DFT-r2SCAN run on amorphous InGaZnO4 of low density (5.24 g/cm³), O atom (bonded to 1 In, 1 Ga and 1 Zn; 3.12 Å from the defect) at an O vacancy holding one H (charge -1; as H on metal; the missing O was bonded to 1 In and 2 Zn; nearest metals In at 1.7 Å, Zn at 1.8 Å, Zn at 1.9 Å, Zn at 2.5 Å and Zn at 3.2 Å) (remark: not checked against measurements; a learned potential made the glass; metals trap two of the electrons, and in HSE06 such forms are almost never as stable as charge +1; without the cell's charged background, about 0.2 eV higher per unit of positive charge; with the core hole its sign may differ) finished: initial-state O 1s core-level shift (CLS) from the mean O binding energy in the defect-free film = -0.18 eV, O 1s binding energy shift in the initial-state approximation, relative to the same atom without the defect = 0.06 eV
DFT-r2SCAN run on amorphous indium gallium oxide with an atomic In:Ga ratio of 1:2, O atom (bonded to 3 Ga; 3.48 Å from the defect) at interstitial H (charge -1; as a hydroxyl; nearest metals In at 2.6 Å, In at 2.7 Å, Ga at 2.9 Å, Ga at 3.0 Å and Ga at 3.2 Å) (remark: not checked against measurements; a learned potential made the glass; metals trap two of the electrons, and in HSE06 such forms are almost never as stable as charge +1; includes a lasting rearrangement of the glass; without the cell's charged background, about 0.2 eV higher per unit of positive charge; with the core hole its sign may differ) finished: initial-state O 1s core-level shift (CLS) from the mean O binding energy in the defect-free film = -0.28 eV, O 1s binding energy shift in the initial-state approximation, relative to the same atom without the defect = 0.13 eV
DFT-r2SCAN run on amorphous In-Ga-Zn oxide (In:Ga:Zn = 4:2:3), O atom (bonded to 3 In and 1 Zn; 2.76 Å from the defect) at interstitial H (charge -1; as H on metal; nearest metals Zn at 1.7 Å, Zn at 1.8 Å, In at 2.4 Å, In at 3.2 Å and Ga at 3.2 Å) (remark: not checked against measurements; a learned potential made the glass; usually not the lowest form at this charge; includes a lasting rearrangement of the glass; without the cell's charged background, about 0.2 eV higher per unit of positive charge; with the core hole its sign may differ) finished: initial-state O 1s core-level shift (CLS) from the mean O binding energy in the defect-free film = -0.02 eV, O 1s binding energy shift in the initial-state approximation, relative to the same atom without the defect = -0.16 eV
DFT-r2SCAN run on In2O3 in the amorphous state, O atom (bonded to 3 In; 2.88 Å from the defect) at interstitial H (charge -1; as a hydroxyl; nearest metals In at 2.6 Å, In at 2.7 Å, In at 2.8 Å, In at 2.8 Å and In at 3.1 Å) (remark: not checked against measurements; a learned potential made the glass; it may ionize in a larger cell; metals trap two of the electrons, and in HSE06 such forms are almost never as stable as charge +1; includes a lasting rearrangement of the glass; without the cell's charged background, about 0.2 eV higher per unit of positive charge; with the core hole its sign may differ) finished: initial-state O 1s core-level shift (CLS) from the mean O binding energy in the defect-free film = -0.34 eV, O 1s binding energy shift in the initial-state approximation, relative to the same atom without the defect = -0.48 eV
DFT-r2SCAN run on amorphous indium gallium oxide with an atomic In:Ga ratio of 1:1, O atom (bonded to 4 In; 2.96 Å from the defect) at interstitial H (charge -1; as H on metal; nearest metals In at 1.8 Å, Ga at 2.3 Å, Ga at 2.9 Å, In at 3.0 Å and Ga at 3.2 Å) (remark: not checked against measurements; a learned potential made the glass; usually not the lowest form at this charge; without the cell's charged background, about 0.2 eV higher per unit of positive charge; with the core hole its sign may differ) finished: initial-state O 1s core-level shift (CLS) from the mean O binding energy in the defect-free film = -0.39 eV, O 1s binding energy shift in the initial-state approximation, relative to the same atom without the defect = 0.00 eV